We ran DFT-r2SCAN on the (11-20) face of In2Ga2As3Sb (R3m) (6.4 Å film) and found that its ionization potential is 5.1 eV.
We ran DFT-PBE on beta-manganese dioxide (P4_2/mnm) (remark: not the ground state) and found that its a is 4.456 angstrom, its c-axis lattice parameter is 2.881 angstrom, its crystallographic density D_x is 5.048 g/cc, its average nearest-neighbor distance ⟨d_NN⟩ is 1.891 angstrom and its shortest interatomic distance is 1.891 angstrom. Experimentally, it has a = 4.396, c = 2.871 Å (β, rutile type) and a density of 5.234 g/cm³ (pyrolusite, rutile type, 298 K, X-ray density).
When Cs2PtCl3F3 (Fmm2) is calculated with DFT-PBEsol, the average electronic part of the relative permittivity is 2.789 and the static refractive index n(0) averaged over directions is 1.670.
We ran WC on the (100) surface of Fe2CoNi (Pmma) (7.0 Å film) and found that its magnetic moment is 1.9 μB per atom.
When Na2AlGaSi4O12 (C2) is calculated with MACE-MPA-0 (machine-learned potential), the bulk elastic modulus is 118 GPa.
We ran DFT-r2SCAN on the (101) face of manganese distannide (I4/mcm) (10.3 Å film) and found that its calculated band gap is 0.0 eV.
We ran PET-MAD-S 1.6 (machine-learned potential) on the neutral W vacancy (VW) (site 2 of 2) in TaW2MoSe8 (Pmm2) (24-atom cell, from the pure elements) (remark: doubtful: it includes the strain energy of another functional's geometry) and found that its E_form is 4.4 eV.
We ran DFT-PBE on RhPt2 (P-3m1) (under +1.5% of biaxial strain in the (0001) plane ({111} on the underlying cubic axes)) and found that its density of states within about 0.4 eV of the Fermi energy is 1.682 states/eV per atom.
When the (100) face of gallium antimonide (I-4m2) (16.3 Å film) is calculated with r2SCAN+D3(BJ), the work function Φ is 4.3 eV. As measured, GaSb (F-43m) has a work function of 4 eV (single crystal, (100) face, p-type).
We ran DFT-PBEsol on Ag3Cr3SeS2Te3 (Cm) (remark: doubtful: it includes the strain energy of another functional's geometry) and found that its enthalpy of mixing ΔH_mix from the R3m end members AgCrSeTe and AgCrSTe is -2.712 meV atom⁻¹.
When PtPd3Ni2Si3 (Amm2) is calculated with DFT-r2SCAN, the density of states within about 0.2 eV of the Fermi energy is 0.210 states/eV per atom.
We ran DFT-PBE on TaNbAsP (Imm2) (remark: doubtful: it includes the strain energy of another functional's geometry) and found that its E_f is -0.8 eV/atom.